DFT results

When Ag2CdSnTe3Se (Cm, No. 8) is calculated with r2SCAN (remark: doubtful: the gap is so narrow that the bands may be crossed or inverted), the calculated band gap is 0.11 eV. When Mg3ZnO4 (Pm-3m, No. 221) (-4.5% uniaxial strain along [111]) is calculated with HSE06, the calculated band gap is 4.31 eV. We ran HSE03 on Nb3Ru (P4/mmm, No. 123) and found that its calculated band gap is 0.00 eV. When K4CdAs2 (R-3m, No. 166) is calculated with LDA (VWN), the calculated band gap is 0.55 eV. When CuSc2AsS2 (I-4m2, No. 119) is calculated with LDA, the calculated band gap is 0.91 eV. When Cs2PdBr4 (I4/mmm, No. 139) is calculated with HSE06, the calculated band gap is 2.97 eV. We ran HSE06 on NaLaAuBi (F-43m, No. 216) and found that its calculated band gap is 0.31 eV. When SnSi3O8 (P3) is calculated with HSE06, the calculated band gap is 5.46 eV. We ran TASK on tetragonal SrC2 (I4/mmm, No. 139) (+2.4% biaxial strain in the (110) plane) and found that its calculated band gap is 2.70 eV. When unstrained YCo3B2 (P6/mmm) is measured, the band gap is 0 eV (a metal, no gap). When YCo3B2 (P6/mmm, No. 191) (on the lattice of ScCo3B2) is calculated with HSE06, the calculated band gap is 0.00 eV. When Ca3Sn2PbTe6 (C2/m, No. 12) (-0.5% biaxial strain in the (001) plane) is calculated with r2SCAN, the calculated band gap is 0.65 eV. When Cs2CaCd2S4 (C2/m, No. 12) (-1.2% uniaxial strain along [100]) is calculated with HISS+SOC, the calculated band gap is 3.46 eV.